Within r2SCAN + defect scattering theory, Be_Ru in ruthenium (Ru) (space group No. 194) is found to have a Tr(Δρ0)/(3c) (c → 0) of 6.78 μΩ cm per at.%, a dρ_0,a/dc (c → 0) of 7.16 μΩ cm per at.% and a Δρ0,c per at.% in the dilute limit of 6.03 μΩ cm per at.%.
A C atom (bonded to N and 2 C; C-N 1.37 Å, C-C 1.41 to 1.45 Å) of intact adsorbed benzotriazole on pristine RuAl (110) facet (adsorption density 1.00 nm⁻²) was studied in PBEsol ΔSCF on r2SCAN+rVV10 geometries (remark: its lab check passed, but had no case like this), where its C 1s BE (vs. EF, one-point calibration to experiment) equals 285.09 eV.